Computed values

tetragonal SrTiO3 [I4/mcm], In substituting for Sr, 1 in 8 by PBEsol (remark: doubtful: the cell's symmetry or starting geometry may have kept it from a lower structure) => substitution energy 5.83 eV